- ScCuOS (P4/nmm), (100) surface, 12.6 Å film: LDA surface formation energy 1.16 J/m2